cubic LaSn2 in Fd-3m, in the LaIn2 lattice | DFT (r2SCAN) | nearest-neighbor distance averaged over all atoms 3.247 Å | average distance from the Sn site to its 6 nearest neighbors 3.070 Å
orthorhombic CNb3 in Cmcm, in the V3C lattice | DFT (r2SCAN) | nearest-neighbor distance averaged over all atoms 2.196 Å | mean first-shell distance at the Nb site 2.515 Å